Calculated properties

Compound, Theory, γ [J m⁻²], Clearing threshold in Δμ [eV], Distance in Δμ to the closest phase boundary [eV]
P solute in (001)-oriented Si (−3.2% strain) in contact with Sb at Δμ = −0.55 eV, VASP (PBE), 0.963, -0.803, 0.25